First-principles data

Within r2SCAN+U, Rb5Mn6F17 in Immm is found to have a V/N of 16.1 Å³ per atom.

Experiment gives CdFe2O4 (Fd-3m) a density of 5.76 g/cm³ (spinel, X-ray density). Within DFT-r2SCAN, spinel CdFe2O4 in Fd-3m is found to have a ρ of 5.79 g/cc, an energy relative to competing phases of 46 meV per atom and a cohesive energy per atom of 4.63 eV per atom.

Within DFT-r2SCAN, CuHS in #11 is found to have an enthalpy of formation of -0.12 eV per atom.

Within r2SCAN+D4, tungsten molybdenum telluride (WMo$_2$Te$_6$) in #8 is found to have a calculated minimum direct band gap of 1.01 eV.

Within r2SCAN+U, Cr(SO4)F in C2/c is found to have a maximum spin polarization of the current over all directions of 0.0 %, a maximum altermagnetic spin splitting of 0.00 eV, an average altermagnetic spin splitting of 0.000 eV and an altermagnetic (AM) stabilisation energy ΔE = min(E$_{non}$-AM) − min(E$_{AM}$) of -2.9 meV per magnetic atom.

Within DFT-r2SCAN, cobalt platinum selenide (CoPt$_2$Se$_4$) in #12 is found to have a net spin moment of 0.00 μ_B/atom.

GaTeI in #14 was studied in DFT-PBE, where its enthalpy of formation equals -0.44 eV per atom.

Within DFT-r2SCAN, Zr$_3$Ti$_2$Bi$_3$ intermetallic in #193 is found to have a largest local moment of 0.19 μ_B, a saturation magnetic polarisation J$_s$ of 0.07 T, a magnitude of the spin polarization at the Fermi level of 7 % and an energy of the lowest non-ferromagnetic order relative to the ferromagnetic state of 1 meV per magnetic atom.